compound	symmetry	case	theory	remark	result
Ti2HfSb	P4/mmm	-	DFT (LDA)	-	density of states within about 0.2 eV of the Fermi energy 1.118 states/eV per atom; average electron speed at the Fermi level 2.388 10⁵ m/s
Sr2ZnAl3	Cm	-	DFT-r2SCAN	-	density of states within about 0.2 eV of the Fermi energy 0.383 states/eV per atom
Si4CGe3	Amm2	at 12 GPa	DFT-PBEsol	-	density of states within about 0.2 eV of the Fermi energy 0.097 states/eV per atom
Al4Ga3InLa2	Amm2, no. 38	-1.6% uniaxial strain along [001]	DFT-HSE06	-	density of states within about 0.2 eV of the Fermi energy 0.447 states/eV per atom; elastic strain energy 1.343 meV atom⁻¹; uniaxial stress σ (positive in tension) -1.190 GPa
Sn2CuSb	R-3m, no. 166	-	v2-sregTM	-	density of states within about 0.2 eV of the Fermi energy 0.473 states/eV per atom; average electron speed at the Fermi level 9.509 10⁵ m/s
Al3OsMn2	P4/mmm, no. 123	-	DFT-PBEsol	-	density of states within about 0.2 eV of the Fermi energy 0.825 states/eV per atom; spin polarization ratio near the Fermi energy -66.34 %; Voigt–Reuss–Hill shear modulus 70.79 GPa; modulus of elasticity (Hill average) 186.3 GPa; elastic constant C11 211.4 GPa; elastic constant C12 135.9 GPa
ZrNi6Al	P4/mmm	-	DFT-r2SCAN	-	density of states within about 0.2 eV of the Fermi energy 0.695 states/eV per atom
MgIn8	I4/mmm	-	HSE12s	doubtful	density of states within about 0.2 eV of the Fermi energy 0.362 states/eV per atom